Simulation summary

1. ZrTi3O8 (Immm): revTPSS hole effective mass (harmonic mean over directions) 2.242 m_0
2. FeGa3 (P42/mnm): PBEsol hole effective mass (harmonic mean over directions) 1.200 m_0
3. ordered ScI1.5Br1.5 (R3): vdW-DF-cx hole effective mass (harmonic mean over directions) 0.642 m_0
4. arsenopyrite-type RuSbS, -0.75% uniaxial strain along [010]: PBE hole effective mass (harmonic mean over directions) 0.598 m_0
5. KBiHf2O6 (Pmm2), -3% uniaxial strain along [010]: PBE (remark: doubtful) hole effective mass (harmonic mean over directions) 1.761 m_0
6. La2 O7 Ta1 Y1 (Cmmm): SCAN hole effective mass (harmonic mean over directions) 2.043 m_0
7. Bi1 O6 Sr2 Ta1 (Pmm2), at 4 GPa: PBEsol (remark: doubtful) hole effective mass (harmonic mean over directions) 1.168 m_0
8. MgGeO3 (R-3), on the lattice of MgSiO3: PBE hole effective mass (harmonic mean over directions) 1.558 m_0
9. Hg1 Pb1 S1 Se1 (Pmm2): r2SCAN (remark: doubtful) hole effective mass (harmonic mean over directions) 0.889 m_0
10. Al1 B1 Ga1 N3 (P3m1), at 4.5 GPa: GLLB-SC hole effective mass (harmonic mean over directions) 0.793 m_0
11. ordered CsPbCl1.5Br1.5 (P-4m2), +1% biaxial strain in the (001) plane: optB88-vdW hole effective mass (harmonic mean over directions) 0.167 m_0
12. Bi3AlO6 (R3): PBE hole effective mass (harmonic mean over directions) 1.586 m_0
13. anatase TiO2 (I41/amd), +0.5% biaxial strain in the (110) plane: RPBE (remark: doubtful) hole effective mass (harmonic mean over directions) 1.537 m_0; vs observed: unstrained TiO2 (anatase, I41/amd): hole mass 0.8 m_e
14. 1T-HfSe2 (P-3m1), +1.5% biaxial strain in the (0001) plane: LDA (remark: doubtful: the gap is so narrow that the bands may be inverted) hole effective mass (harmonic mean over directions) 0.378 m_0
15. Mg1 O6 Zn5 (R3): vdW-DF-cx hole effective mass (harmonic mean over directions) 0.582 m_0
16. alpha-lithium metaaluminate (R-3m), at 12 GPa: PBE hole effective mass (harmonic mean over directions) 1.686 m_0
17. Cs2Tl2Br3Cl3 (Fmm2): r2SCAN hole effective mass (harmonic mean over directions) 0.530 m_0
18. Al1 In1 O3 (R3c): PW91 hole effective mass (harmonic mean over directions) 2.691 m_0
19. ordered Mg0.5Zn0.5Se (Cm), +2.4% uniaxial strain along [001]: PBEsol hole effective mass (harmonic mean over directions) 0.350 m_0, strain energy per atom 2.327 meV atom⁻¹, uniaxial stress (tension positive) 1.340 GPa
20. Ag1 Br2 Cu1 (P3m1), +1.5% biaxial strain in the (0001) plane: PW91 hole effective mass (harmonic mean over directions) 0.543 m_0
21. rhombohedral Al4C3 (R-3m), +1.6% biaxial strain in the (0001) plane: PW91 hole effective mass (harmonic mean over directions) 0.699 m_0, strain energy per atom 7.438 meV atom⁻¹, ⟨σ_∥⟩ (tension positive) 6.222 GPa
22. Lu2Si2O7 (Fd-3m), +1% uniaxial strain along [110], other dimensions held: r2SCAN (remark: doubtful) hole effective mass (harmonic mean over directions) 1.349 m_0
23. Br3 K1 Sr1 (P4/mbm), on the lattice of KSrCl3: PBE+D3+SOC (remark: doubtful) hole effective mass (harmonic mean over directions) 0.959 m_0
24. Al1 B1 N2 (P-4m2), -1.5% biaxial strain in the (001) plane: PBEsol (remark: doubtful) hole effective mass (harmonic mean over directions) 0.719 m_0